a mean-field microkinetic model on RPBE//rev-vdW-DF2 (worse than guessing on published processes) predicts that a thermal Ni(Me-amd)2/Si3H8 ALD process for NiSi on the Ni,Si-terminated (010) face of NiSi, with lattice axes chosen so that b < a < c (doses: 10 Pa for 2 s then 100 Pa for 10 s, with 5 s purges, Me-amd: N,N'-dimethylacetamidinate) (remark: this model missed its lab check; may include a sideways shift of the top layer, which this method favours; growth from the precursor alone may be false; the precursor already loosens a ligand as it lands; the model has no sink for the precursor's carbon, so any that stays limits growth; saturation is unsure, as dense layers rebuild the surface; unlimited, CVD-like growth from an endless supply of gas, off the film's composition, with solid C favoured; the amount may depend on the film's assumed reach) has a net Ni growth per cycle (400 °C) of 9000 atoms/nm² and a net Si growth per cycle (400 °C) of 6200 atoms/nm².

TASK on r2SCAN geometries gives ZnS in the cubic F-43m structure with 1.56% of the Zn atoms replaced by In (4.0×10²⁰ cm⁻³) (neutral dopants in a periodic supercell, undoped r2SCAN lattice parameters, without SOC) (remark: not checked against measurements) a dopant scattering potential for electrons (rms matrix element times cell volume, between states 0.51 Å⁻¹ apart and 0.81 eV from the band edge) of 72 eV Å³.

RPBE//rev-vdW-DF2 predicts that AlH3(N(CH3)3) on the Mo(110) surface at an F precoverage of 10.7 per nm² (cell cross-section 1.12 nm^2) (remark: the same calculation in rev-vdW-DF2 missed its lab check on clean surfaces; the layer rearranges into a higher form than its reference, and a lower one may exist; an adsorbed state may be short-lived; it may split as it lands; the layer has a lower arrangement that the search missed) has a change in adsorption energy from the clean surface (positive if weaker) of 0.32 eV.

DFT (r2SCAN) predicts that an H atom (of a hydroxyl; nearest O at 0.981 and 1.87 Å; its O has Zn at 2.00 Å (which has 4 O), Zn at 2.05 Å (4 O), Zn at 2.34 Å (5 O)) at interstitial H (charge +1; as a hydroxyl; nearest metals Zn at 2.3 Å, Zn at 2.4 Å, Ga at 2.6 Å, Zn at 2.7 Å and Zn at 3.1 Å) in a-Ga-Zn-O (cation ratio Ga:Zn = 1:2) (remark: such values missed their lab check, which had only other elements; a learned potential made the glass; includes a lasting rearrangement of the glass) has a quadrupole coupling C_Q of ²H of 0.246 MHz and a field-gradient asymmetry η of 0.03.

r2SCAN+rVV10 gives the ligand transfer F* + AlH(CH3)2 → H* + AlF(CH3)2, which hands H to a top Zr atom (originally bonded to 6 F) on (-111) crystal plane of beta-phase ZrF4, as a surface (1.80 nm^2 surface supercell) a Bader charge of the reacting Zr atom at the transition state of 2.71 e, a Bader charge of the reacting F atom at the transition state of -0.84 e, a Bader charge of the reacting Al atom at the transition state of 2.46 e and a Bader charge of the reacting H atom at the transition state of -0.50 e.

LAK on r2SCAN geometries predicts that GaAlAs2 in the P-4m2 structure with 6.25% C occupancy of the As sublattice (1.4×10²¹ cm⁻³) (ordered alloy, periodically repeated neutral dopants, lattice constants fixed at the undoped r2SCAN values, no SOC) (remark: not checked against measurements) has a shift of the valence band edge on doping (aligned at the host's cores) of 0.098 eV, a spectral weight kept by the valence band edge of 96 %, a share of the valence band edge on C of 3.4 %, a shift of the conduction band edge on doping (aligned at the host's cores) of 0.019 eV, a spectral weight kept by the conduction band edge of 96 % and a share of the conduction band edge on C of 2.0 %.

ωB97M-V/C-PCM//B3LYP-D4 gives the aqueous cleavage of the Si-O bond of Si(OH)-O at a corner of the cage Si4O6, whose other corners bear H (a cluster model of SiO2) by water (helped by H3PO4) (3 additional explicit H₂O, etchant at 1 mol L⁻¹, associative reaction path) (remark: this method missed its lab check) a Gibbs energy barrier at 25 °C (largest rise from the reactants or any minimum reached first) of 69.7 kJ/mol and a log10 of the Eyring rate per bond in s⁻¹ (25 °C, 1 mol/L of etchant) of 0.6.

HISS gives the C_Si-V_O complex in quartz (SiO2) (#154) (M_tot = 0 μ_B at q = -2, M_tot = 1 μ_B at q = -3, metastable state at q = -2) (remark: it has rearranged away from the named sites; an unsure charge correction; other motions may carry the capture; one vibration describes it poorly; from an extrapolated curve; such barriers missed their lab check, and real ones can be far lower) a Marcus capture barrier (hole capture at charge -3) of 1.48 eV.